At the RPBE//rev-vdW-DF2 level, the step N2H4* → NH2NH* + H* on TMM-precovered Ru(10-15) (2.2 TMM/nm²) (1.35 nm² cell, tmm: trimethylenemethane) (remark: the layer rearranges into a lower form than its reference; the layer has a lower arrangement that the search missed; counts from the reactant's rearranged layer; the search may have missed a lower arrangement of the layer) shows an energy barrier for the surface reaction from the adsorbed initial state of 0.72 eV and a reverse activation barrier from the separately adsorbed products of 1.01 eV. At the RPBE//rev-vdW-DF2 level, the reaction H2* → 2 H* on Si-terminated tetragonal WSi2(112) precovered with 14.5 Si per nm² (1.24 nm² surface supercell) (remark: the surface itself rearranges; the layer rearranges into a lower form than its reference; an adsorbed state may be short-lived; the search may have missed a lower arrangement of the layer) shows an energy barrier for the surface reaction from the adsorbed initial state of 0.63 eV. According to RPBE//rev-vdW-DF2, the reaction CoCp2* → Co(cyclo[CCHCHCHCH])(Cp)* + H* on Co/Si-terminated CoSi(100) precovered with 1.9 (Cp) per nm² (1.56 nm² surface supercell) has an energy barrier for the surface reaction from the adsorbed initial state of 0.50 eV and a difference in gas-referenced transition-state energy between the covered and clean surfaces (covered − clean) of 0.38 eV. At the optB88-vdW//rev-vdW-DF2 level, the reaction AlH(CH3)2* → Al(CH3)2* + H* on Al-terminated RuAl(100) precovered with 1.9 dmbd per nm² (1.61 nm² cell, dmbd: 2,3-dimethylbutadiene) (remark: the same calculation in rev-vdW-DF2 missed its lab check on clean surfaces' barriers) shows an energy barrier for the surface reaction from the adsorbed initial state of 1.34 eV and an apparent activation barrier, referenced to the gas-phase reactant of -0.46 eV. At the rev-vdW-DF2 level, the reaction CH3I* → CH3* + I* on Ni/Si-terminated NiSi(010) (axes b < a < c) (remark: this method missed its lab check) shows an energy barrier for the surface reaction from the adsorbed initial state of 0.66 eV and an apparent activation barrier, referenced to the gas-phase reactant of 0.00 eV. At the rev-vdW-DF2 level, the reaction NiCp(NO)* → Ni(NO)* + (Cp)* on Al/Ni-terminated NiAl(110) precovered with 22.4 Ni per nm² (0.94 nm² cell) (remark: this method missed its lab check on clean surfaces' barriers; the surface itself rearranges; the layer rearranges into a higher form than its reference, and a lower one may exist; an adsorbed state may be short-lived; only an estimate, as no saddle converged) shows an energy barrier for the surface reaction from the adsorbed initial state of 0.40 eV. At the optB88-vdW//rev-vdW-DF2 level, the reaction Ta((CH3)3CN)(HN(CH3)2)(N(CH3)2)(NH2)* → Ta((CH3)3CN)(N(CH3)2)(NH2)* + HN(CH3)2* on N-terminated ε-TaN(10-11) (remark: the same calculation in rev-vdW-DF2 missed its lab check) shows an energy barrier for the surface reaction from the adsorbed initial state of 0.59 eV. At the optB88-vdW//rev-vdW-DF2 level, the reaction Al(CH3)(Cp)* → Al(CH3)* + (Cp)* on Al/Cu-terminated θ-CuAl2(101) (remark: the same calculation in rev-vdW-DF2 missed its lab check) shows an energy barrier for the surface reaction from the adsorbed initial state of 0.22 eV. At the r2SCAN+rVV10//rev-vdW-DF2 level, the elementary step CCCH2CC(O)O* + * → CCH2CC(O)O* + C* on Ir(100) (remark: the same calculation in rev-vdW-DF2 missed its lab check) shows an energy barrier for the surface reaction from the adsorbed initial state of 0.82 eV. At the r2SCAN+rVV10//rev-vdW-DF2 level, CH2(ads) → CH(ads) + H(ads) on Al/Cu-terminated η2-CuAl(001) in the b < c < a axis setting (remark: the same calculation in rev-vdW-DF2 missed its lab check) shows an energy barrier for the surface reaction from the adsorbed initial state of 1.44 eV. According to r2SCAN+rVV10//rev-vdW-DF2, the reaction MoH2Cp2* → MoH2(cyclo[CCHCHCHCH])(Cp)* + H* on Mo(110) precovered with 4.6 H per nm² (1.75 nm² cell) (remark: the same calculation in rev-vdW-DF2 missed its lab check on clean surfaces' barriers; an adsorbate's ring lies on the surface, and has nearly left its metal) has an energy barrier for the surface reaction from the adsorbed initial state of 0.93 eV. At the RPBE//rev-vdW-DF2 level, the H-elimination step cyclo[CH2CH2CH2CHCH]* → cyclo[CH2CH2CHCHCH]* + H* on an Rh(100) slab shows an energy barrier for the surface reaction from the adsorbed initial state of 0.39 eV and an apparent activation barrier, referenced to the gas-phase reactant of 0.14 eV. According to r2SCAN+rVV10//rev-vdW-DF2, Br transfer to the surface (MoBr4* → MoBr3* + Br*) on the Si-terminated (112) slab of tetragonal MoSi2 with a preadsorbed H layer of 7.3 atoms nm⁻² (1.24 nm² surface supercell) (remark: the same calculation in rev-vdW-DF2 missed its lab check on clean surfaces' barriers; the surface itself rearranges; the layer rearranges into a higher form than its reference, and a lower one may exist) has an energy barrier for the surface reaction from the adsorbed initial state of 0.06 eV, an apparent activation barrier, referenced to the gas-phase reactant of -1.79 eV and a difference in gas-referenced transition-state energy between the covered and clean surfaces (covered − clean) of 1.18 eV. According to optB88-vdW//rev-vdW-DF2, the reaction cyclo[CH2CH2CH2CH2CH]* → cyclo[CH2CH2CH2CHCH]* + H* on Al-terminated Ni2Al3(10-11) (remark: the same calculation in rev-vdW-DF2 missed its lab check) has an energy barrier for the surface reaction from the adsorbed initial state of 1.06 eV. At the rev-vdW-DF2 level, the reaction CH3Cl* → CH3* + Cl* on Al-terminated D023-ZrAl3(110) (remark: this method missed its lab check) shows an energy barrier for the surface reaction from the adsorbed initial state of 0.39 eV and an apparent activation barrier, referenced to the gas-phase reactant of 0.02 eV. According to RPBE//rev-vdW-DF2, the reaction ScCp2Cl* → Sc(cyclo[CCHCHCHCH])CpCl* + H* on Al/Sc-terminated Al3Sc(111) precovered with 6.9 CH3 per nm² (2.03 nm² surface supercell) (remark: the barrier may be far too high, as the path may not begin at the reactant's lowest pose; the surface itself rearranges; the layer rearranges into a higher form than its reference, and a lower one may exist; the reactant is unbound in this method, so this means little) has an energy barrier for the surface reaction from the adsorbed initial state of 2.25 eV.